Computed values

According to optB88-vdW//rev-vdW-DF2, the splitting of adsorbed C2 into 2 adsorbed carbon atoms on the (0001) surface of ruthenium (remark: the same calculation in rev-vdW-DF2 missed its lab check) has a forward activation barrier from the adsorbed reactant of 1.16 eV.

According to optB88-vdW//rev-vdW-DF2, the reaction MoCp(CO)2(NO)* → MoCp(CO)2* + NO* on Mo(110) precovered with 1.1 (Cp) per nm² (1.75 nm² of surface per periodic cell) (remark: the same calculation in rev-vdW-DF2 missed its lab check on clean surfaces' barriers; it may split as it lands; only an estimate, as no saddle converged) has a forward activation barrier from the adsorbed reactant of 0.56 eV.